Q: What does PET-OMat-S (machine-learned potential) give for Mn2P (I4/mcm)?
A: The heat of formation is -0.34 eV per atom.

Q: What does vdW-DF-cx give for Ti2W2N3 (I4/mmm) (remark: doubtful: it includes the strain energy of another functional's geometry)?
A: The heat of formation is -1.36 eV per atom.

Task: estimate the GGA-PBEsol result for Y2NiZn (P4/mmm).
Answer: heat of formation -0.36 eV per atom

Task: estimate the r2SCAN-L result for Ga4SiGeTe2 (I-4).
Answer: heat of formation -0.21 eV per atom

Q: What does rev-vdW-DF2 give for CdHg2ZnS4 (Cm)?
A: The heat of formation is -0.52 eV per atom.

Q: What does DFT-LDA give for Co2Al2PbSi (Imma) (remark: doubtful: it includes the strain energy of another functional's geometry)?
A: The heat of formation is -0.18 eV per atom.

Task: estimate the r2SCAN+SOC result for Ti2NbC2 (C2/c).
Answer: heat of formation -0.83 eV per atom

Q: What does N12 give for Ti3Mo3IrCu (R3)?
A: The heat of formation is -0.24 eV per atom.

Q: What does GGA-PBEsol give for LaNiIn3 (I-4m2)?
A: The heat of formation is -0.26 eV per atom.

Task: estimate the DFT-LDA result for Cu5Ge (R32).
Answer: heat of formation -0.03 eV per atom

Task: estimate the HSE06 hybrid DFT result for Ti3N2O3 (Cmcm).
Answer: heat of formation -2.51 eV per atom

Task: estimate the optB86b-vdW result for Ta2S5 (Cmmm).
Answer: heat of formation -0.75 eV per atom

Task: estimate the mBEEF result for Li2BeS2 (Ibam).
Answer: heat of formation -1.33 eV per atom

Task: estimate the GGA-PBEsol result for B6AsP3Sb2 (P1).
Answer: heat of formation -0.04 eV per atom

Q: What does GGA-PBEsol give for MoPd (Pmma)?
A: The heat of formation is -0.05 eV per atom.

Task: estimate the PET-MAD-S 1.6+D3(BJ) (machine-learned potential) result for Bi2AsP5S12 (Pm).
Answer: heat of formation -0.20 eV per atom